Computed values

According to binary-encounter-Bethe (BEB) theory on G0W0 levels//ωB97X-D3(BJ), gaseous SiF3(OMe) (name: trifluoro(methoxy)silane) (remark: not checked against measurements) has an electron-impact total ionization cross section (TICS) at 15 eV of 0.240 Å², an electron-impact total ionization cross section (TICS) at 20 eV of 1.51 Å², an electron-impact total ionization cross section (TICS) at 30 eV of 4.63 Å², an electron-impact total ionization cross section (TICS) at 50 eV of 7.95 Å², an electron-impact total ionization cross section (TICS) at 70 eV of 9.25 Å² and an electron-impact total ionization cross section (TICS) at 100 eV of 9.75 Å².
According to binary-encounter-Bethe (BEB) theory on G0W0 levels//ωB97X-D3(BJ), gaseous N2F4 (name: tetrafluorohydrazine) (remark: not checked against measurements) has an electron-impact total ionization cross section (TICS) at 15 eV of 0.122 Å², an electron-impact total ionization cross section (TICS) at 20 eV of 0.891 Å², an electron-impact total ionization cross section (TICS) at 30 eV of 3.15 Å², an electron-impact total ionization cross section (TICS) at 50 eV of 5.90 Å², an electron-impact total ionization cross section (TICS) at 70 eV of 7.16 Å² and an electron-impact total ionization cross section (TICS) at 100 eV of 7.79 Å².
According to binary-encounter-Bethe (BEB) theory on G0W0 levels//ωB97X-D3(BJ), gaseous VO2F (name: fluorodioxovanadium) (remark: not checked against measurements) has an electron-impact total ionization cross section (TICS) at 15 eV of 0.366 Å², an electron-impact total ionization cross section (TICS) at 20 eV of 1.81 Å², an electron-impact total ionization cross section (TICS) at 30 eV of 4.01 Å², an electron-impact total ionization cross section (TICS) at 50 eV of 6.26 Å², an electron-impact total ionization cross section (TICS) at 70 eV of 7.17 Å² and an electron-impact total ionization cross section (TICS) at 100 eV of 7.53 Å².